Calculated properties

tetragonal MnNi2Ga in P4/mmm by DFT (PBEsol) (remark: not the ground state) → magnetic moment 0.00 μB/atom [expt.: MnNi2Ga (L21, Fm-3m): saturation moment per atom 1.04 μB (spontaneous magnetisation at 4.2 or 5 K)]